{"compound": "glassy InGaZnO4", "system": "O atom (bonded to 2 Ga and 1 Zn; 3.39 Å from the defect) at an O vacancy holding two H (charge +2; as one H on metal and a hydroxyl; the missing O was bonded to 3 In and 1 Zn; nearest metals In at 2.0 Å, In at 2.3 Å, In at 2.4 Å, Zn at 2.4 Å and Zn at 3.0 Å)", "method": "LAK on r²SCAN geometries", "remark": "such values missed their lab check; a learned potential made the glass", "C_Q(¹⁷O) [MHz]": 4.31}